Calculated properties

1. vanadium metal (#229): DFT (PBEsol) density of states within about 0.2 eV of the Fermi level 1.748 states/eV per atom, mean Fermi velocity 4.057 10⁵ m/s
2. Al2 Ca1 Ga2 (#164), using the CaAl2Si2 cell parameters: r2SCAN meta-GGA density of states within about 0.2 eV of the Fermi level 0.532 states/eV per atom, Drude plasma energy (mean over directions) 5.258 eV, Drude plasma energy (along c) 4.716 eV, resistivity times mean free path, ρλ (mean over directions) 12.47 10⁻¹⁶ Ω m², resistivity times mean free path, ρλ (in the basal plane) 11.50 10⁻¹⁶ Ω m², resistivity times mean free path, ρλ (along c) 14.99 10⁻¹⁶ Ω m²
3. tetragonal lanthanum carbide, uniaxial [110] strain of +2%, laterally clamped: DFT (PBEsol) density of states within about 0.2 eV of the Fermi level 0.338 states/eV per atom, mean Fermi velocity 7.268 10⁵ m/s, Drude plasma energy (mean over directions) 5.708 eV, resistivity times mean free path, ρλ (mean over directions) 12.39 10⁻¹⁶ Ω m², energy relative to the unstrained cell 3.462 meV/atom, uniaxial stress, positive in tension 3.246 GPa
4. C1 Mo1 Ti1 (#109): DFT-LDA density of states within about 0.2 eV of the Fermi level 0.686 states/eV per atom
5. Ga1 Li2 Pd1 (#216): DFT-LDA density of states within about 0.2 eV of the Fermi level 0.350 states/eV per atom, mean Fermi velocity 8.782 10⁵ m/s
6. Nb3 Ti1 (#123): DFT-LDA density of states within about 0.2 eV of the Fermi level 1.668 states/eV per atom, mean Fermi velocity 3.958 10⁵ m/s
7. TiRhIrAl (P4mm), on the lattice of TiRhCoAl: DFT-LDA density of states within about 0.2 eV of the Fermi level 0.788 states/eV per atom, mean Fermi velocity 3.052 10⁵ m/s
8. B2 RuGa (#221): DFT (PBEsol) density of states within about 0.2 eV of the Fermi level 0.890 states/eV per atom, mean Fermi velocity 4.819 10⁵ m/s, shear modulus (Hill average) 103.0 GPa, Young's modulus (Hill average) 268.7 GPa, elastic constant C11 330.9 GPa, elastic constant C12 176.8 GPa